Simulation summary

When the band of the bend of GeH bonded to three Ge (2 modes per cell) at the reacting site before the step SiH3CH3(g) → SiH2CH3* + H* (at two bonded surface atoms (bare Ge and bare Ge)) on Ge(110) with adsorbed H covering the rest of the surface (1.4 nm² cell) is calculated with r2SCAN+rVV10, the harmonic vibrational frequency (intensity-weighted average) is 578 1/cm and the harmonic wavenumber ν̃ of the deuterated analogue (D instead of H) is 412 1/cm. We ran HSE06-D3(BJ)//r2SCAN+rVV10 on the reaction O-[C3H9Si]* + Ru(acac)3 → O-Ru(acac)2* + [C3H9Si]acac (Ru(acac)3 = tris(acetylacetonato)ruthenium) at a full inhibitor layer of (dimethylamino)trimethylsilane (bound by SiMe3(NMe2) + H* → SiC3H9* + C2H7N; 0.7 per nm²) on amorphous SiO2 with a methylated surface, used as a model of SiOCH, having 2.8 Si-CH3 and 1.4 OH per square nanometer (1.45 nm² cell) (remark: not checked against measurements; a higher saddle may lie on the way; crowded by its periodic images; from a constrained structure, not a true saddle; one patch of a glass that a learned potential made; the slab may have a lower form) and found that its barrier height measured from the adsorbed state is 3.10 eV. We ran rev-vdW-DF2 on the reaction CH2CC* → CHCC* + H* on Si-terminated C49-TiSi2(021) (axes a < c < b) and found that its TS C···H distance (bond cleavage) is 1.59 angstrom, its magnitude of the TS imaginary frequency with the slab atoms held fixed is 1052 1/cm, its total net Bader charge of the adsorbed species in the TS geometry is -2.08 e and its ZPE correction to the forward barrier is -0.17 eV. We ran RPBE on Cu substituting for Ru at the coincidence interface of RuAl(110) with Si-terminated 3C-SiC(111) (one solute atom per 1.64 nm², matched at 13:20 surface cells, rotated by 16.1°, SiC strained by 0.8% and -1.3%) (remark: not checked against measurements; an idealized interface, with no sites tried inside the SiC) and found that its minimum segregation energy over all sites, relative to a substitutional site in bulk RuAl (negative if bound) is -0.35 eV. When an O atom (bonded to 1 In and 2 Ga; 3.88 Å from the defect) at interstitial H (charge -1; as H on metal; nearest metals In at 1.8 Å, In at 1.9 Å, Ga at 2.8 Å, In at 3.4 Å and Ga at 3.5 Å) in amorphous indium gallium zinc oxide with an atomic ratio of In:Ga:Zn = 2:1:1 is calculated with HSE06 on r2SCAN geometries (remark: such values missed their lab check; a learned potential made the glass; usually not the lowest form at this charge), the ¹⁷O C_Q is 4.59 MHz. We ran RPBE//rev-vdW-DF2 on AlFI2 adsorbed on the Al-terminated Al3Ta(110) surface (remark: the same calculation in rev-vdW-DF2 missed its lab check) and found that its adsorption energy (negative values indicate binding) is -1.73 eV and its reaction energy to form it from solid aluminum and gaseous HF, HI and H2 is -4.68 eV. We ran optB88-vdW//rev-vdW-DF2 on the conversion of adsorbed CH2C(C)O and adsorbed oxygen into adsorbed CHC(C)O and adsorbed OH on Mo(321) (remark: not checked against measurements) and found that its ΔE of reaction with adsorbates at infinite separation is 0.39 eV. We ran r²SCAN on an In atom (neighbours O at 2.06, 2.08 and 2.14 Å; H at 1.71 Å; nearest metal Zn at 3.16 Å; 1.71 Å from the defect) at interstitial H (charge -1; as H on metal; nearest metals In at 1.7 Å, Zn at 2.8 Å, Ga at 3.6 Å and Ga at 3.8 Å) in low-density a-InGaZnO4 (ρ = 4.75 g/cm³) (remark: not checked against measurements; a learned potential made the glass; usually not the lowest form at this charge; without the cell's charged background, about 0.2 eV higher per unit of positive charge; with the core hole its sign may differ) and found that its initial-state In 1s binding energy relative to the average for indium in the defect-free film is -0.27 eV and its initial-state chemical shift of the In 1s XPS binding energy from the same atom's defect-free value is -0.13 eV. When Se_O in baddeleyite-type HfO2 (on the O site with 4 Hf neighbours at a mean 2.20 Å, net spin 1 μB at charge +5 and 0 μB at charge +4) is calculated with DD-r2SCAN (remark: it has rearranged away from the named sites; one charge is never the lowest (negative U); an unsure charge correction; such values missed their lab check), the emission FWHM at 0 K for electron capture in charge state +5 is 0.50 eV. When gaseous RuOI⁻ (quintet, anion of: iodooxoruthenium) is calculated with r2SCAN-D4//ωB97X-D3(BJ), the relative electronic energy of the triplet (quintet = 0) is 0.42 eV. When the reaction AlCpI* → Al(Cp)* + I* on Al/Sc-terminated Al3Sc(111) is calculated with RPBE//rev-vdW-DF2 (remark: this method puts whole depositions too far uphill), the ΔE of reaction with adsorbates at infinite separation is -0.42 eV. We ran r²SCAN on the Sc_Ga–V_Ga complex in wurtzite GaN in No. 186 (net spin 2 μB at charge +1 and 3 μB at charge 0) (remark: may be a broken-symmetry spin state; the spin is unsure; the pair isn't bound at some charges; one charge would lose its carrier to a band) and found that its ΔQ in the one-dimensional configuration coordinate diagram (+1/0) is 1.23 amu^½ Å and its largest atom displacement on changing charge state, +1/0 is 0.10 angstrom.